Within r2SCAN, Ni₃Ir (C2/m) is found to have an atomic volume of 11.7 A^3/atom.
BaAg₂In₉ (P6/mmm) was studied in r2SCAN, where its color coordinate L* equals 92, its CIELAB a* equals -1, its CIELAB b* equals 1 and its chroma C* equals 1.
Within r2SCAN, Hf3ZrRh4 (R-3m) is found to have an electric field gradient V_zz at Zr of -2.90 ×10²¹ V/m², an EFG asymmetry (Zr) of 0.00, an abs(C_Q) for Zr of 12.3 MHz and a highest pure quadrupole resonance frequency of zirconium of 3.70 MHz.
Within r2SCAN, Sc3Mn7B2 (R-3m) is found to have a net spin moment of 0.00 μB per atom.
Ti₂MoP₂ (P4/mbm) was studied in r2SCAN, where its Drude plasma energy ħΩ_p equals 4.43 eV, its v_F,rms equals 4.60 ×10⁵ m/s, its ρλ equals 11.9 ×10⁻¹⁶ Ω m², its minimum plasma energy ħω_p equals 4.30 eV, its maximum plasma frequency equals 4.68 eV and its electrical resistivity times electron mean free path (ρ·λ) for transport along the best axis equals 9.91 ×10⁻¹⁶ Ω m².
Within r2SCAN, Y₂HfZrP₄ (P2/m) is found to have a reflectivity at 450 nm of 39 %, a reflectivity at 550 nm of 32 %, a reflectivity at 633 nm of 29 % and a reflectivity at 650 nm of 29 %.
YRuAl₁₁ (C2/m) was studied in r2SCAN, where its occupation n_4d per Y atom equals 2.2, its occupied Y 4d band centre relative to E_F equals -2.63 eV, its occupation n_4d per Ru atom equals 7.7, its occupied Ru 4d band centre relative to E_F equals -3.05 eV, its occupation n_3p per Al atom equals 2.1 and its occupied Al 3p band centre relative to E_F equals -4.41 eV.
C₁₀H₆Br₄Cl₂HgN₂ (P-4b2) was studied in r2SCAN + SOC, where its valence-band spin splitting equals 19 meV, its valence-band linear Rashba/Dresselhaus spin-splitting coefficient equals 0.10 eV Å and its spin splitting of the conduction band equals 0.00 meV.